| compound | space group | method | result |
|---|---|---|---|
| Cr2Sr3O7 | #139 | an independent-particle absorption spectrum (r2SCAN+U) | limiting solar efficiency of a film 100 nm thick 11.0 % |
| warwickite MgScO4B | - | DFT-r2SCAN | magnetic moment 0.0 μB/atom |
| Al2Ni9Cr | #123 | DFT-r2SCAN | volume 11 Å³/atom |
| Ga2Au3Cs(1 0 0) surface | #62 | DFT-r2SCAN | surface energy 0.5 J/m2 |